Calculated properties

HSE06 hybrid DFT gives V_O + F near the interface of a-Al₂O₃ on bixbyite In₂O₃(001) (at a depth of 0.0 Å from interface 1 in bixbyite In₂O₃) (remark: one site in one model; not checked against measurements) a binding energy (positive if bound) relative to interstitial F 7.2 Å into the bixbyite In2O3 (Fermi level at the VBM of bixbyite In2O3) of 4.32 eV.